First-principles data

compound	symmetry	method	result
Mg<sub>2</sub>PdSc	F-43m	DFT-r2SCAN	avg. Bader vol. (Sc) 13.1 Å^3; avg. Bader vol. (Mg) 8.8 Å^3; avg. Bader vol. (Pd) 44.5 Å^3
CrMo<sub>2</sub>S<sub>4</sub>	C2/c	DFT-r2SCAN	avg. Bader vol. (Cr) 10.5 Å^3; avg. Bader vol. (Mo) 12.8 Å^3; avg. Bader vol. (S) 20.1 Å^3
Ta6WMo5	Immm	DFT-r2SCAN	avg. Bader vol. (Ta) 15.3 Å^3; avg. Bader vol. (W) 19.4 Å^3; avg. Bader vol. (Mo) 17.6 Å^3
TlSmSe2	R-3m	r2SCAN+rVV10	avg. Bader vol. (Tl) 30.9 Å^3; avg. Bader vol. (Sm) 18.7 Å^3; avg. Bader vol. (Se) 34.4 Å^3
Ba<sub>3</sub>Cr<sub>2</sub>O<sub>6</sub>	R-3c	r2SCAN+U	avg. Bader vol. (Ba) 22.2 Å^3; avg. Bader vol. (Cr) 8.4 Å^3; avg. Bader vol. (O) 13.2 Å^3
WMoRh4	C2/m	DFT-r2SCAN	avg. Bader vol. (W) 13.6 Å^3; avg. Bader vol. (Mo) 12.9 Å^3; avg. Bader vol. (Rh) 14.8 Å^3
ordered GeTe<sub>0.8</sub>S<sub>0.2</sub>	Imm2	r2SCAN+rVV10	avg. Bader vol. (Ge) 20.3 Å^3; avg. Bader vol. (Te) 32.4 Å^3; avg. Bader vol. (S) 27.0 Å^3
Al<sub>2</sub>Mg<sub>3</sub>Pd<sub>4</sub>	P-3m1	DFT-r2SCAN	avg. Bader vol. (Mg) 5.6 Å^3; avg. Bader vol. (Pd) 25.4 Å^3; avg. Bader vol. (Al) 10.1 Å^3